Calculations on Mg7Sn(101) surface (space group I4/mmm) (outermost layer a half-occupied layer of Sn, subsurface Mg) with r2SCAN yield an outer atoms move out from slab middle (Sn) of -0.15 Å.

Calculations on Al(110) surface (outermost layer Al, subsurface Al) with r2SCAN yield an outer atoms move out from slab middle (Al) of -0.10 Å.

Calculations on the (110) surface of In2MoO6 (space group P42/mnm) (ending in O over 2 O) with r2SCAN yield an outer atoms move out from slab middle (O) of 0.08 Å.

With r2SCAN, we obtain for the (100) surface of Ca3Pt4Si4 (space group Immm) (ending in Ca3Pt4Si4 over Ca3Pt4Si4) an outer atoms move out from slab middle (Pt) of -0.23 Å.